Computed values

| Formula | Symmetry | Case | Functional | Remark | ΔE<sub>B</sub>(Si 2p) relative to the perfect crystal (initial state, mean of 3 atoms 2.7 Å from the defect centre) [eV] | ΔE<sub>B</sub>(Si 2p) relative to the perfect crystal (initial state, mean of 3 atoms 3.7 Å from the defect centre) [eV] | ΔE<sub>B</sub>(Si 2p) relative to the perfect crystal (initial state, mean of 5 atoms 3.9 Å from the defect centre) [eV] | ΔE<sub>B</sub>(Si 2p) relative to the perfect crystal (initial state, mean of 3 atoms 4.3 Å from the defect centre) [eV] | ΔE<sub>B</sub>(Si 2p) relative to the perfect crystal (initial state, mean of 3 atoms 4.9 Å from the defect centre) [eV] |
|---|---|---|---|---|---|---|---|---|---|
| diamond cubic Si | Fd-3m | Sb on Si's site next to Se on Si's site, charge +1 | r2SCAN | such values missed their lab check; one k-point can split like atoms by about 0.3 eV; the frozen core may make Si's shifts 10 to 20% too large | 1.04 | 0.32 | 0.41 | 0.28 | 0.27 |